Simulation summary

With r2SCAN+SOC, we obtain for Ba4AuAg2 (C2/m) a density of states N(E) averaged over approximately E$_F$ ± 0.2 eV of 0.711 states/eV per atom.
Calculations on a (11-20)-oriented Rb$_4$PtAs$_2$ surface (R-3m) (8.7 Å film) with r2SCAN yield a surface energy per unit area of 0.30 J m⁻².